First-principles data

cubic BrClSr (F-43m, No. 216)
functional: HSE06 hybrid DFT
remark: doubtful: it includes the strain energy of another functional's geometry
enthalpy of mixing ΔH_mix from the Fm-3m end members SrCl2 and SrBr2: 17.19 meV atom⁻¹